Relaxed structures from a DFT study of In on Ge's site at the 30° Shockley partial in Ge (Fd-3m)

They can include metastable forms and reference structures, such as a clean host or a free molecule. Learned potentials proposed many of the starting structures, and made any amorphous part.

The defect in the dipole's cell (Ge575In, charge -1), relaxed in r2SCAN:
576
Lattice="21.4749 -19.7064 0.976 20.3655 19.7064 -0.8394 0 0 16.0607" pbc="T T T"
Ge 12.515 9.427 -0.341
Ge 28.771 10.256 -0.279
Ge 17.226 6.142 -0.164
Ge 26.495 6.961 -0.189
Ge 26.472 9.412 -0.198
Ge 14.855 10.243 -0.216
Ge 14.873 12.714 -0.192
Ge 21.944 2.859 -0.054
Ge 17.281 3.684 -0.095
Ge 24.247 3.684 -0.081
Ge 24.189 6.138 -0.136
Ge 19.548 6.958 -0.135
Ge 19.525 9.417 -0.149
Ge 21.845 10.234 -0.145
Ge 21.852 12.693 -0.114
Ge 17.216 13.522 -0.124
Ge 24.168 13.513 -0.141
Ge 24.207 15.97 -0.074
Ge 17.268 15.986 -0.045
Ge 19.613 16.805 -0.021
Ge 19.747 -0.418 0.085
Ge 15.2 0.405 0.072
Ge 22.046 0.403 0.061
Ge 12.935 -0.429 0.153
Ge 12.97 -2.9 0.286
Ge 26.884 -2.867 0.259
Ge 29.313 -6.977 0.417
Ge 31.55 -3.619 0.397
Ge 10.747 -6.301 0.461
Ge 31.623 -6.094 0.508
Ge 10.741 -3.894 0.46
Ge 8.41 -7.02 0.586
Ge 6.143 -2.895 0.704
In 33.998 -2.832 0.863
Ge 6.202 -0.409 0.879
Ge 3.946 0.427 0.979
Ge 41.287 -0.428 1.115
Ge 39 0.409 1.177
Ge 4.232 2.885 1.204
Ge 6.601 3.687 1.282
Ge 34.281 -0.304 1.413
Ge 6.648 6.154 1.367
Ge 34.565 3.77 1.5
Ge 34.585 6.207 1.543
Ge 8.998 6.942 1.579
Ge 11.348 10.284 1.634
Ge 32.243 3.037 1.732
Ge 13.713 6.137 1.744
Ge 29.958 7.014 1.675
Ge 29.943 9.452 1.697
Ge 9.6 -0.652 1.795
Ge 11.435 2.811 1.752
Ge 13.755 3.672 1.83
Ge 27.668 6.154 1.806
Ge 16.043 6.957 1.826
Ge 16.029 9.42 1.805
Ge 25.314 10.227 1.82
Ge 25.314 12.677 1.846
Ge 18.461 2.86 1.937
Ge 25.421 2.864 1.925
Ge 20.773 3.679 1.941
Ge 27.715 3.7 1.86
Ge 20.714 6.136 1.882
Ge 23.027 6.955 1.872
Ge 23.003 9.409 1.859
Ge 18.358 10.238 1.855
Ge 18.372 12.701 1.886
Ge 20.7 13.518 1.904
Ge 30.115 -0.394 2.017
Ge 25.555 0.407 2.015
Ge 20.753 15.978 1.978
Ge 23.076 16.805 1.958
Ge 16.288 -0.42 2.133
Ge 23.254 -0.418 2.058
Ge 11.749 0.384 2.133
Ge 18.588 0.406 2.09
Ge 18.759 -16.82 2.196
Ge 21.082 -15.989 2.175
Ge 21.137 -13.529 2.249
Ge 21.066 -3.691 2.206
Ge 16.421 -2.876 2.224
Ge 23.377 -2.873 2.21
Ge 16.525 -12.683 2.309
Ge 23.463 -12.71 2.264
Ge 16.525 -10.234 2.334
Ge 23.48 -10.248 2.295
Ge 18.837 -9.417 2.293
Ge 25.808 -9.434 2.341
Ge 18.813 -6.964 2.279
Ge 25.798 -6.969 2.32
Ge 14.173 -6.164 2.347
Ge 21.126 -6.147 2.266
Ge 14.129 -3.71 2.291
Ge 28.06 -3.675 2.327
Ge 28.125 -6.145 2.395
Ge 9.582 -3.009 2.434
Ge 30.376 -2.836 2.369
Ge 32.245 0.692 2.369
Ge 30.495 -10.278 2.506
Ge 11.895 -9.457 2.458
Ge 11.881 -7.019 2.481
Ge 32.846 -6.931 2.554
Ge 7.255 -6.216 2.613
Ge 7.278 -3.777 2.656
Ge 35.211 -6.167 2.808
Ge 7.577 0.375 2.803
Ge 35.289 -3.716 2.927
Ge 37.625 -2.908 2.981
Ge 2.829 -0.427 2.98
Ge 0.544 0.414 3.042
Ge 37.885 -0.439 3.184
Ge 35.647 0.451 3.3
Ge 7.801 2.823 3.271
Ge 35.707 2.919 3.471
Ge 10.177 6.08 3.622
Ge 33.429 7.018 3.57
Ge 10.172 3.584 3.685
Ge 31.094 3.91 3.708
Ge 31.088 6.311 3.704
Ge 12.511 6.94 3.723
Ge 12.516 9.425 3.673
Ge 28.789 10.239 3.736
Ge 26.507 6.967 3.822
Ge 26.479 9.418 3.816
Ge 14.861 10.22 3.813
Ge 14.88 12.684 3.837
Ge 14.951 2.854 3.882
Ge 28.873 2.891 3.867
Ge 17.274 3.677 3.922
Ge 24.256 3.682 3.931
Ge 17.219 6.136 3.852
Ge 24.201 6.138 3.876
Ge 19.542 6.955 3.881
Ge 19.525 9.415 3.864
Ge 21.846 10.234 3.869
Ge 21.86 12.694 3.898
Ge 17.215 13.516 3.902
Ge 24.179 13.514 3.871
Ge 24.227 15.974 3.935
Ge 28.911 0.417 3.989
Ge 21.953 2.86 3.958
Ge 17.297 15.979 3.994
Ge 19.626 16.805 4.015
Ge 19.797 -0.416 4.086
Ge 26.643 -0.414 4.077
Ge 15.075 0.402 4.12
Ge 22.095 0.406 4.063
Ge 22.218 -16.819 4.173
Ge 17.642 -15.965 4.231
Ge 24.558 -15.988 4.196
Ge 17.593 -3.695 4.231
Ge 24.545 -3.696 4.248
Ge 19.896 -2.871 4.202
Ge 12.767 -0.455 4.232
Ge 17.677 -13.513 4.296
Ge 24.619 -13.527 4.275
Ge 19.99 -12.696 4.267
Ge 26.959 -12.714 4.34
Ge 19.995 -10.239 4.297
Ge 22.314 -9.425 4.299
Ge 15.345 -6.97 4.342
Ge 22.292 -6.967 4.284
Ge 24.613 -6.154 4.311
Ge 17.651 -6.148 4.287
Ge 12.971 -2.902 4.308
Ge 26.854 -2.864 4.288
Ge 13.068 -10.26 4.434
Ge 26.988 -10.244 4.363
Ge 15.367 -9.419 4.351
Ge 29.337 -6.943 4.43
Ge 31.7 -3.593 4.445
Ge 29.327 -9.428 4.484
Ge 10.699 -6.171 4.485
Ge 31.678 -6.088 4.527
Ge 10.684 -3.709 4.491
Ge 8.407 -7.021 4.602
Ge 6.186 -2.925 4.709
Ge 6.399 -0.458 4.825
Ge 34.103 -2.864 4.89
Ge 4.098 0.407 4.942
Ge 32.311 0.653 4.928
Ge 41.229 -0.427 5.178
Ge 38.943 0.414 5.248
Ge 4.255 2.877 5.207
Ge 34.448 -0.419 5.258
Ge 6.616 3.679 5.277
Ge 6.658 6.15 5.371
Ge 34.585 3.796 5.492
Ge 32.292 3.002 5.608
Ge 34.589 6.227 5.557
Ge 9.004 6.941 5.587
Ge 29.949 7.029 5.749
Ge 29.94 9.462 5.745
Ge 11.349 10.275 5.652
Ge 11.404 2.792 5.782
Ge 13.702 6.123 5.764
Ge 27.661 6.158 5.829
Ge 16.039 6.938 5.848
Ge 16.034 9.399 5.825
Ge 25.314 10.223 5.835
Ge 30.267 -0.362 5.922
Ge 18.466 2.859 5.947
Ge 13.738 3.652 5.851
Ge 27.706 3.704 5.869
Ge 20.717 6.136 5.894
Ge 23.03 6.953 5.882
Ge 23.003 9.407 5.871
Ge 18.361 10.227 5.871
Ge 18.382 12.69 5.899
Ge 25.309 12.673 5.866
Ge 20.71 13.514 5.917
Ge 25.414 2.868 5.951
Ge 20.776 3.68 5.953
Ge 20.778 15.973 5.994
Ge 23.098 16.807 5.969
Ge 16.325 -0.422 6.097
Ge 23.226 -0.418 6.107
Ge 18.616 0.406 6.07
Ge 25.516 0.412 6.08
Ge 18.755 -16.817 6.221
Ge 21.079 -15.985 6.198
Ge 21.058 -3.691 6.227
Ge 16.424 -2.877 6.229
Ge 23.366 -2.873 6.232
Ge 21.134 -13.525 6.268
Ge 16.532 -12.679 6.318
Ge 23.46 -12.702 6.283
Ge 16.527 -10.231 6.349
Ge 23.482 -10.24 6.311
Ge 18.837 -9.416 6.31
Ge 18.81 -6.963 6.299
Ge 25.808 -6.958 6.333
Ge 21.122 -6.147 6.285
Ge 14.133 -3.713 6.312
Ge 28.105 -3.658 6.319
Ge 11.574 0.357 6.256
Ge 11.896 -9.46 6.446
Ge 25.814 -9.424 6.358
Ge 11.886 -7.025 6.444
Ge 14.178 -6.166 6.355
Ge 28.14 -6.131 6.407
Ge 30.444 -2.802 6.374
Ge 30.497 -10.278 6.52
Ge 32.841 -6.944 6.582
Ge 7.248 -6.223 6.634
Ge 9.551 -2.998 6.582
Ge 7.258 -3.786 6.703
Ge 35.189 -6.158 6.803
Ge 35.223 -3.684 6.915
Ge 2.901 -0.424 6.938
Ge 7.392 0.414 6.927
Ge 37.59 -2.888 6.975
Ge 0.615 0.417 7.013
Ge 37.74 -0.416 7.242
Ge 9.529 -0.647 7.259
Ge 7.765 2.847 7.304
Ge 35.435 0.448 7.362
Ge 35.654 2.916 7.479
Ge 10.168 6.086 7.641
Ge 33.43 7.02 7.588
Ge 10.155 3.591 7.706
Ge 31.157 3.705 7.698
Ge 31.137 6.168 7.704
Ge 12.507 6.939 7.74
Ge 12.516 9.423 7.689
Ge 26.494 6.962 7.841
Ge 26.472 9.412 7.833
Ge 14.858 10.231 7.812
Ge 28.769 10.259 7.755
Ge 14.88 12.703 7.836
Ge 29.075 0.444 7.948
Ge 14.966 2.851 7.894
Ge 28.87 2.892 7.874
Ge 17.284 3.676 7.935
Ge 24.245 3.686 7.949
Ge 17.231 6.13 7.866
Ge 24.188 6.139 7.894
Ge 19.55 6.954 7.896
Ge 19.53 9.412 7.881
Ge 21.849 10.231 7.885
Ge 21.857 12.689 7.916
Ge 17.221 13.516 7.906
Ge 24.172 13.512 7.889
Ge 21.943 2.86 7.976
Ge 17.284 15.98 7.986
Ge 24.22 15.969 7.956
Ge 19.626 16.806 8.01
Ge 19.745 -0.418 8.115
Ge 26.766 -0.411 8.058
Ge 15.2 0.403 8.102
Ge 22.043 0.404 8.091
Ge 22.236 -16.817 8.182
Ge 17.614 -15.983 8.25
Ge 24.574 -15.989 8.201
Ge 17.58 -3.693 8.249
Ge 19.88 -2.872 8.219
Ge 12.935 -0.43 8.183
Ge 17.66 -13.524 8.314
Ge 24.627 -13.528 8.283
Ge 19.979 -12.704 8.284
Ge 26.968 -12.722 8.35
Ge 19.994 -10.244 8.312
Ge 22.314 -9.425 8.315
Ge 22.298 -6.966 8.298
Ge 17.637 -6.148 8.305
Ge 24.621 -6.149 8.324
Ge 24.567 -3.688 8.253
Ge 12.97 -2.9 8.317
Ge 26.891 -2.864 8.289
Ge 26.989 -10.249 8.377
Ge 15.36 -9.427 8.368
Ge 15.332 -6.976 8.361
Ge 29.331 -6.945 8.449
Ge 13.048 -10.241 8.453
Ge 29.327 -9.43 8.499
Ge 10.747 -6.3 8.491
Ge 31.668 -6.088 8.549
Ge 10.741 -3.894 8.49
Ge 31.668 -3.589 8.481
Ge 8.409 -7.018 8.618
Ge 6.151 -2.894 8.733
Ge 34.042 -2.835 8.905
Ge 6.204 -0.409 8.91
Ge 3.948 0.428 9.009
Ge 41.292 -0.426 9.145
Ge 39.006 0.415 9.208
Ge 4.234 2.887 9.234
Ge 6.603 3.688 9.312
Ge 34.266 -0.388 9.389
Ge 6.649 6.155 9.398
Ge 34.564 3.767 9.533
Ge 34.582 6.207 9.574
Ge 8.998 6.941 9.608
Ge 29.957 7.013 9.708
Ge 29.942 9.452 9.729
Ge 11.349 10.271 9.667
Ge 9.6 -0.653 9.825
Ge 11.435 2.81 9.782
Ge 32.258 2.997 9.755
Ge 13.714 6.135 9.775
Ge 27.666 6.155 9.836
Ge 16.036 9.406 9.827
Ge 13.756 3.669 9.86
Ge 27.711 3.7 9.89
Ge 20.715 6.135 9.914
Ge 16.047 6.946 9.852
Ge 23.027 6.954 9.903
Ge 23.004 9.408 9.891
Ge 18.362 10.234 9.883
Ge 25.315 10.227 9.851
Ge 18.378 12.696 9.916
Ge 25.315 12.677 9.877
Ge 20.705 13.515 9.931
Ge 30.092 -0.395 10.048
Ge 25.55 0.409 10.044
Ge 18.461 2.858 9.969
Ge 25.418 2.866 9.955
Ge 20.772 3.679 9.973
Ge 20.77 15.975 10.002
Ge 23.088 16.806 9.983
Ge 23.251 -0.418 10.087
Ge 18.588 0.405 10.122
Ge 18.763 -16.818 10.227
Ge 21.086 -15.987 10.205
Ge 21.06 -3.692 10.232
Ge 23.369 -2.873 10.233
Ge 16.287 -0.42 10.164
Ge 11.749 0.383 10.163
Ge 21.137 -13.528 10.279
Ge 16.524 -12.688 10.339
Ge 23.464 -12.709 10.294
Ge 23.481 -10.247 10.325
Ge 18.835 -9.42 10.322
Ge 18.811 -6.966 10.308
Ge 25.798 -6.968 10.349
Ge 21.123 -6.148 10.295
Ge 14.127 -3.71 10.323
Ge 28.083 -3.679 10.342
Ge 16.419 -2.876 10.255
Ge 16.523 -10.238 10.364
Ge 25.81 -9.433 10.372
Ge 14.172 -6.164 10.378
Ge 28.127 -6.146 10.429
Ge 30.408 -2.824 10.421
Ge 32.242 0.639 10.395
Ge 30.495 -10.278 10.538
Ge 11.893 -9.454 10.49
Ge 11.88 -7.017 10.512
Ge 9.584 -3.009 10.466
Ge 32.845 -6.948 10.596
Ge 7.255 -6.214 10.645
Ge 7.28 -3.776 10.689
Ge 35.197 -6.166 10.809
Ge 7.579 0.375 10.834
Ge 35.235 -3.695 10.878
Ge 37.61 -2.9 10.979
Ge 2.831 -0.427 11.009
Ge 0.545 0.415 11.072
Ge 37.891 -0.439 11.21
Ge 35.631 0.393 11.324
Ge 7.801 2.823 11.302
Ge 35.696 2.882 11.486
Ge 33.427 7.017 11.598
Ge 10.172 3.583 11.715
Ge 31.101 3.88 11.731
Ge 10.177 6.079 11.652
Ge 31.092 6.289 11.726
Ge 12.516 9.421 11.707
Ge 12.511 6.938 11.753
Ge 26.478 9.418 11.848
Ge 14.861 10.218 11.817
Ge 28.787 10.24 11.766
Ge 14.882 12.679 11.843
Ge 14.95 2.854 11.914
Ge 28.869 2.888 11.895
Ge 17.219 6.137 11.884
Ge 24.2 6.138 11.908
Ge 19.542 6.955 11.912
Ge 26.506 6.967 11.854
Ge 19.525 9.415 11.896
Ge 21.845 10.235 11.9
Ge 21.86 12.694 11.93
Ge 17.215 13.516 11.924
Ge 24.179 13.514 11.901
Ge 28.903 0.417 12.027
Ge 21.952 2.86 11.99
Ge 17.274 3.677 11.953
Ge 24.255 3.682 11.962
Ge 17.296 15.98 12.002
Ge 24.228 15.974 11.966
Ge 19.626 16.804 12.02
Ge 19.796 -0.416 12.118
Ge 26.636 -0.416 12.104
Ge 22.094 0.406 12.094
Ge 22.22 -16.819 12.204
Ge 24.559 -15.988 12.226
Ge 19.895 -2.872 12.232
Ge 15.075 0.402 12.151
Ge 17.633 -15.983 12.261
Ge 17.669 -13.526 12.326
Ge 24.619 -13.527 12.305
Ge 19.984 -12.704 12.297
Ge 19.991 -10.246 12.326
Ge 22.31 -9.429 12.329
Ge 22.289 -6.971 12.312
Ge 24.609 -6.158 12.339
Ge 17.65 -6.149 12.317
Ge 17.593 -3.696 12.262
Ge 24.54 -3.699 12.261
Ge 12.972 -2.902 12.34
Ge 26.846 -2.868 12.295
Ge 12.767 -0.455 12.263
Ge 26.959 -12.716 12.37
Ge 26.986 -10.246 12.394
Ge 15.366 -9.421 12.381
Ge 15.345 -6.971 12.372
Ge 13.066 -10.26 12.463
Ge 29.325 -9.432 12.516
Ge 29.334 -6.948 12.464
Ge 10.699 -6.17 12.517
Ge 10.684 -3.708 12.524
Ge 31.688 -3.6 12.498
Ge 8.406 -7.019 12.633
Ge 31.674 -6.095 12.563
Ge 6.186 -2.924 12.741
Ge 34.095 -2.873 12.883
Ge 6.399 -0.458 12.856
Ge 4.097 0.406 12.973
Ge 32.313 0.62 12.964
Ge 41.225 -0.429 13.204
Ge 4.253 2.875 13.238
Ge 34.453 -0.435 13.314
Ge 38.936 0.409 13.287
Ge 6.615 3.677 13.307
Ge 6.657 6.147 13.402
Ge 34.583 3.785 13.51
Ge 32.292 2.978 13.638
Ge 34.587 6.219 13.579
Ge 9.002 6.938 13.617
Ge 11.346 10.277 13.683
Ge 11.404 2.793 13.813
Ge 13.702 6.125 13.796
Ge 29.952 7.022 13.77
Ge 16.026 9.415 13.85
Ge 29.942 9.457 13.769
Ge 13.738 3.653 13.882
Ge 27.706 3.702 13.9
Ge 20.716 6.137 13.925
Ge 27.662 6.157 13.859
Ge 16.035 6.949 13.874
Ge 23.029 6.954 13.913
Ge 23.001 9.408 13.903
Ge 18.357 10.233 13.899
Ge 25.312 10.224 13.866
Ge 18.377 12.695 13.93
Ge 25.307 12.674 13.898
Ge 20.705 13.516 13.945
Ge 30.253 -0.38 13.953
Ge 18.465 2.861 13.98
Ge 25.414 2.866 13.98
Ge 20.776 3.681 13.985
Ge 20.762 15.976 14.018
Ge 23.087 16.806 13.996
Ge 16.326 -0.421 14.128
Ge 23.226 -0.42 14.137
Ge 18.616 0.407 14.102
Ge 25.517 0.409 14.112
Ge 21.077 -15.988 14.227
Ge 18.753 -16.821 14.252
Ge 21.131 -13.528 14.298
Ge 16.529 -12.683 14.348
Ge 23.457 -12.706 14.312
Ge 23.478 -10.245 14.34
Ge 18.837 -9.418 14.34
Ge 18.81 -6.965 14.329
Ge 21.123 -6.149 14.315
Ge 14.135 -3.713 14.343
Ge 21.062 -3.693 14.255
Ge 28.057 -3.672 14.326
Ge 16.426 -2.877 14.261
Ge 23.372 -2.875 14.257
Ge 11.574 0.358 14.287
Ge 16.526 -10.234 14.378
Ge 25.807 -9.432 14.388
Ge 25.799 -6.967 14.362
Ge 14.178 -6.167 14.385
Ge 28.127 -6.143 14.438
Ge 30.37 -2.826 14.393
Ge 11.896 -9.462 14.476
Ge 11.886 -7.025 14.474
Ge 30.494 -10.282 14.553
Ge 32.839 -6.943 14.619
Ge 9.549 -2.998 14.614
Ge 7.247 -6.222 14.665
Ge 7.255 -3.786 14.736
Ge 35.203 -6.18 14.802
Ge 35.263 -3.736 14.856
Ge 37.594 -2.901 14.974
Ge 2.897 -0.425 14.967
Ge 0.609 0.412 15.042
Ge 7.391 0.414 14.958
Ge 9.528 -0.646 15.289
Ge 37.724 -0.424 15.274
Ge 7.764 2.847 15.336
Ge 35.432 0.478 15.422
Ge 35.667 2.935 15.497
Ge 33.433 7.015 15.615
Ge 10.154 3.592 15.737
Ge 31.155 3.71 15.724
Ge 10.168 6.086 15.672
Ge 31.138 6.17 15.727
Ge 12.506 6.943 15.771
Ge 14.966 2.853 15.925
Ge 28.871 2.89 15.903
Ge 29.081 0.442 15.986
Ge 26.77 -0.413 16.089
Ge 22.231 -16.822 16.212
Ge 24.568 -15.995 16.231
Ge 19.887 -2.873 16.25
Ge 17.621 -15.97 16.279
Ge 17.666 -13.515 16.345
Ge 24.621 -13.535 16.313
Ge 19.983 -12.698 16.314
Ge 19.996 -10.241 16.343
Ge 22.315 -9.424 16.346
Ge 22.299 -6.965 16.328
Ge 17.639 -6.149 16.335
Ge 17.585 -3.693 16.279
Ge 24.563 -3.688 16.284
Ge 26.959 -12.733 16.38
Ge 26.977 -10.265 16.407
Ge 15.361 -9.427 16.397
Ge 15.334 -6.976 16.39
Ge 24.621 -6.149 16.355
Ge 13.05 -10.245 16.481
Ge 29.309 -9.451 16.53
